Calculated properties

Al-doped antipolar orthorhombic Pbca HfO$_2$ with 6.25% Al on the cation sites and 1.56% charge-compensating O vacancies on the O sites, clamped to the polar phase's (001) plane at -3% biaxial strain, in its own lowest orientation, one quasi-random Hf30Al2O63 cell | r2SCAN+rVV10 | average QTAIM atomic charge of Al: 2.60 e | average QTAIM atomic charge of Hf: 2.72 e | average QTAIM atomic charge of O: -1.38 e
rock salt Al0.67Sc0.33N with B on 8.33% of the cation sites, stress-free, one quasi-random Al28Sc16B4N48 cell | r2SCAN+rVV10 | average QTAIM atomic charge of Al: 2.52 e | average QTAIM atomic charge of Sc: 1.89 e | average QTAIM atomic charge of B: 2.24 e | average QTAIM atomic charge of N: -2.29 e
sphalerite-structure AlN:(Ca,Si) with 16.7 at.% Ca and 16.7 at.% Si relative to all cations, stress-free, one quasi-random Al32Ca8Si8N48 cell | r2SCAN+rVV10 | average QTAIM atomic charge of Al: 2.48 e | average QTAIM atomic charge of Si: 3.11 e | average QTAIM atomic charge of Ca: 1.42 e | average QTAIM atomic charge of N: -2.41 e
(Al, Ta):ZrO$_2$, antipolar orthorhombic Pbca, Al/(all cations) = 3.12%, Ta/(all cations) = 3.12%, stress-free, one quasi-random Zr30AlTaO64 cell | r2SCAN+rVV10 | average QTAIM atomic charge of Al: 2.60 e | average QTAIM atomic charge of Zr: 2.69 e | average QTAIM atomic charge of Ta: 3.04 e | average QTAIM atomic charge of O: -1.35 e
AlN held in the flat h-BN-type structure with 16.7% cation substitution by indium arranged as complete [0001] columns, stress-free, Al40In8N48 cell | r2SCAN+rVV10 | average QTAIM atomic charge of Al: 2.52 e | average QTAIM atomic charge of In: 1.67 e | average QTAIM atomic charge of N: -2.38 e
wurtzite AlN with In on 16.7% of the cation sites, stress-free, one quasi-random Al40In8N48 cell | r2SCAN+rVV10 | average QTAIM atomic charge of Al: 2.50 e | average QTAIM atomic charge of In: 1.55 e | average QTAIM atomic charge of N: -2.34 e
rock salt-type Al$_{0.67}$Sc$_{0.33}$N:La (4.17% of cations), stress-free, one quasi-random Al30Sc16La2N48 cell | r2SCAN+rVV10 | average QTAIM atomic charge of Al: 2.51 e | average QTAIM atomic charge of Sc: 1.90 e | average QTAIM atomic charge of La: 1.75 e | average QTAIM atomic charge of N: -2.27 e
AlN in the flat-layer P6_3/mmc-type hexagonal structure (planarity imposed), with Zn on 8.33% and Ti on 8.33% of cation sites, stress-free, one quasi-random Al40Zn4Ti4N48 cell | r2SCAN+rVV10 | average QTAIM atomic charge of Al: 2.52 e | average QTAIM atomic charge of Zn: 1.16 e | average QTAIM atomic charge of Ti: 2.07 e | average QTAIM atomic charge of N: -2.37 e
layered hexagonal (held flat) AlN with Li on 16.7% of the cation sites and V on 16.7% of the cation sites, stress-free, one quasi-random Al32Li8V8N48 cell | r2SCAN+rVV10 (remark: an electronic state is unsure) | average QTAIM atomic charge of Al: 2.52 e | average QTAIM atomic charge of Li: 0.87 e | average QTAIM atomic charge of V: 1.98 e | average QTAIM atomic charge of N: -2.16 e
wurtzite AlN doped with 16.7% Lu on the cation sites, (0001) film at +2% biaxial strain, one quasi-random Al40Lu8N48 cell | r2SCAN+rVV10 | average QTAIM atomic charge of Al: 2.49 e | average QTAIM atomic charge of Lu: 1.95 e | average QTAIM atomic charge of N: -2.40 e
antipolar orthorhombic (Pbca) HfO2 with Al on 6.25% of the cation sites, Si on 3.12% of the cation sites and compensating vacancies on 1.56% of the O sites, stress-free, one quasi-random Hf29Al2SiO63 cell | r2SCAN+rVV10 | average QTAIM atomic charge of Al: 2.60 e | average QTAIM atomic charge of Hf: 2.73 e | average QTAIM atomic charge of Si: 3.30 e | average QTAIM atomic charge of O: -1.39 e
zinc blende AlN with compensating cation and N vacancies on 2.08% and 2.08% of their respective sites, stress-free, Al47N47 cell | r2SCAN+rVV10 | average QTAIM atomic charge of Al: 2.49 e | average QTAIM atomic charge of N: -2.49 e
sphalerite-structure AlN:(Mg,Zr) with 4.17 at.% Mg and 4.17 at.% Zr relative to all cations, stress-free, one quasi-random Al44Mg2Zr2N48 cell | r2SCAN+rVV10 | average QTAIM atomic charge of Al: 2.49 e | average QTAIM atomic charge of Zr: 2.27 e | average QTAIM atomic charge of Mg: 1.69 e | average QTAIM atomic charge of N: -2.45 e
germanium-doped, cation-deficient AlN, hexagonal BN-like polymorph with planarity enforced, 12.5% dopant and 4.17% compensating vacancies on cation sites, stress-free, one quasi-random Al40Ge6N48 cell | r2SCAN+rVV10 | average QTAIM atomic charge of Al: 2.53 e | average QTAIM atomic charge of Ge: 2.16 e | average QTAIM atomic charge of N: -2.38 e
wurtzite AlN with Ca on 8.33% of the cation sites and Si on 8.33% of the cation sites, (0001) film at -1% biaxial strain, one quasi-random Al40Ca4Si4N48 cell | r2SCAN+rVV10 | average QTAIM atomic charge of Al: 2.50 e | average QTAIM atomic charge of Ca: 1.41 e | average QTAIM atomic charge of Si: 3.14 e | average QTAIM atomic charge of N: -2.46 e
rock salt Al0.67Sc0.33N with Mg on 18.8% of the cation sites and compensating vacancies on 6.25% of the N sites, stress-free, one quasi-random Al23Sc16Mg9N45 cell | r2SCAN+rVV10 | average QTAIM atomic charge of Al: 2.50 e | average QTAIM atomic charge of Sc: 1.87 e | average QTAIM atomic charge of Mg: 1.70 e | average QTAIM atomic charge of N: -2.28 e